DFT results

Q: What does r2SCAN+rVV10//rev-vdW-DF2 give for the reaction Ir(C2H4)2(Cp)* + O* → Ir(cyclo[CCHCHCHCH])(C2H4)2* + OH* on Ir(100) (remark: the same calculation in rev-vdW-DF2 missed its lab check; a lower minimum lies just before the saddle; DFT didn't follow the whole path)?
A: The activation energy E_a (reference: reactants adsorbed separately) is 0.20 eV.

Task: estimate the RPBE//rev-vdW-DF2 result for the Rh(acac)2* + O* → Rh(acac)* + CH3C(O)2CHC(CH3)O* step on rhodium (100) (acac: acetylacetonate) (remark: the barrier may be too low, as DFT didn't follow the whole path; DFT didn't follow the whole path).
Answer: activation energy E_a (reference: reactants adsorbed separately) 1.13 eV

Q: What does r2SCAN+rVV10//rev-vdW-DF2 give for the reaction Pt(CH3)3(Cp)* + O* → Pt(cyclo[CCHCHCHCH])(CH3)3* + OH* on Pt(111) (remark: the same calculation in rev-vdW-DF2 missed its lab check)?
A: The activation energy E_a (reference: reactants adsorbed separately) is 1.09 eV.

Q: What does RPBE//rev-vdW-DF2 give for the surface step Al(CH3)2ClF* + RuF4* → Ru(CH3)F4* + Al(CH3)ClF* on the Al/Ru-terminated (110) face of RuAl (remark: an adsorbate has partly split; only an estimate, as no saddle converged; further bonds break past the saddle)?
A: The activation energy E_a (reference: reactants adsorbed separately) is 0.84 eV.

Task: estimate the optB88-vdW//rev-vdW-DF2 result for the reaction Ru(acac)2(CO)2* + O* → Ru(acac)2(CO)* + CO2* on Ru(0001) precovered with 7.5 O per nm² (1.59 nm² cell, acac: acetylacetonate) (remark: the same calculation in rev-vdW-DF2 missed its lab check on clean surfaces' barriers; only an estimate, as no saddle converged).
Answer: activation energy E_a (reference: reactants adsorbed separately) 1.77 eV

Q: What does optB88-vdW//rev-vdW-DF2 give for the reaction Cu(iPr-amd)* + H* → Cu* + HiPr-amd* on Al/Cu-terminated η2-CuAl(001) (axes b < c < a) (HiPr-amd: N,N'-diisopropylacetamidine, iPr-amd: N,N'-diisopropylacetamidinate) (remark: the same calculation in rev-vdW-DF2 missed its lab check)?
A: The activation energy E_a (reference: reactants adsorbed separately) is 1.49 eV.